an Al4CuRu(100) slab (I422) (8.9 Å film) was studied in r2SCAN+SOC, where its electronic density of states near the Fermi level (within about 0.2 eV) equals 0.504 states/eV per atom.

a Nb2Ta2C3(11-20) slab (R3m) (7.8 Å film) was studied in DFT (r2SCAN), where its electronic density of states near the Fermi level (within about 0.2 eV) equals 0.567 states/eV per atom.

a β-WB(001) slab (6.2 Å film) was studied in DFT (r2SCAN), where its electronic density of states near the Fermi level (within about 0.2 eV) equals 0.558 states/eV per atom.

NbTa2Ge3Si3 (C2) was studied in DFT-PBEsol, where its electronic density of states near the Fermi level (within about 0.2 eV) equals 0.371 states/eV per atom.

Within DFT-PBE, a D019 Co3Mo(10-10) slab (8.8 Å film) is found to have an electronic density of states near the Fermi level (within about 0.2 eV) of 0.918 states/eV per atom, a spin polarisation near the Fermi level of -40.94 % and a highest spin moment of any atom of 1.422 μ_B.

an IrNbTa2(110) slab (Fm-3m) (9.0 Å film) was studied in DFT (LDA), where its electronic density of states near the Fermi level (within about 0.2 eV) equals 0.799 states/eV per atom.

Within r2SCAN+rVV10, a NiPtGeSi(010) slab (P2_1/m) (5.3 Å film) is found to have an electronic density of states near the Fermi level (within about 0.2 eV) of 0.537 states/eV per atom.

Within rVV10, an ε-Ti2N(001) slab (P4_2/mnm) (6.0 Å film) is found to have an electronic density of states near the Fermi level (within about 0.2 eV) of 1.132 states/eV per atom.

A (100) film of ZrTiSi2 (about 8 Å thick (on the ordered crystal's own axes)) was studied in WC, where its electronic density of states near the Fermi level (within about 0.2 eV) equals 0.579 states/eV per atom.

Within rSCAN, a sheet of 1T-TiSe2 (P-3m1) (1 layer) is found to have an electronic density of states near the Fermi level (within about 0.2 eV) of 0.252 states/eV per atom.

Within vdW-DF2, rock salt TiC (Fm-3m) is found to have an electronic density of states near the Fermi level (within about 0.2 eV) of 0.146 states/eV per atom.

Within DFT-PBEsol, a CuSe2(100) slab (Pnnm) (12.4 Å film) is found to have an electronic density of states near the Fermi level (within about 0.2 eV) of 0.479 states/eV per atom.

Within DFT (r2SCAN), a φ-In2Ag(101) slab (6.6 Å film) is found to have an electronic density of states near the Fermi level (within about 0.2 eV) of 0.479 states/eV per atom.

Within PW91, a Ti2Hf(11-20) slab (P-6m2) (7.0 Å film) is found to have an electronic density of states near the Fermi level (within about 0.2 eV) of 1.806 states/eV per atom.

a L12 Cu3Au(111) slab (6.4 Å film) was studied in DFT (r2SCAN) (remark: doubtful), where its electronic density of states near the Fermi level (within about 0.2 eV) equals 0.481 states/eV per atom.

Within DFT-PBEsol, TiHf2CN2 (P-3m1) is found to have an electronic density of states near the Fermi level (within about 0.2 eV) of 0.343 states/eV per atom.